Formula; Space group; Method; Mean atomic volume [A^3/atom]
monoclinic ordered LiTe₀.₅S₁.₅; No. 14; r2SCAN+rVV10; 20.1
fergusonite erbium niobate; -; r²SCAN; 12.0